DFT results

1. monoclinic ordered SrMgPdSn1.5Ge0.5 (space group No. 5): DFT (PBEsol) density of states within about 0.4 eV of the Fermi energy 0.413 states/eV per atom, isotropic shear modulus μ (Hill approximation) 24.86 GPa, Young's modulus (Voigt–Reuss–Hill average) 65.62 GPa, frequency of the highest optical mode at Γ in the computed cell 293.3 cm^-1, SrMgPdGe2–SrMgPdSn2 mixing energy (I-4m2 endmembers as reference) -1.552 meV/atom, Poisson's ratio (Hill) 0.320
2. hexagonal TiGe2C3 (space group No. 186): DFT (PBEsol) incompressibility 176 GPa